Simulation summary

Calculations on HfNi4Sb4Ti2 (space group #121) with HSE06 + spin-orbit coupling yield a undoped carriers of each sign (600 K) of 4.4e+16 per cm³ and a undoped carriers of each sign (900 K) of 1.6e+18 per cm³. With HSE06 + spin-orbit coupling, we obtain for Cu2S3Si (space group #44) a undoped carriers of each sign (600 K) of 2.2e+15 per cm³ and a undoped carriers of each sign (900 K) of 1.6e+17 per cm³.